{"formula": "2H-tin disulfide", "sg": "P-3m1", "case": "nitrogen dopant on a sulfur site (NS), site fraction 1/18", "xc": "r²SCAN+D3(BJ)", "remark": "doubtful", "largest local spin magnetic moment μ_spin [Bohr magnetons]": 0.602}